Calculated properties

B2GP-PLYP-D3(BJ)//ωB97X-D3(BJ) run on gas-phase dissociative electron attachment e⁻ + LaCl2(SMe) → LaCl(SMe) + Cl⁻ (remark: not checked against measurements) finished: thermochemical threshold at 0 K = 1.76 eV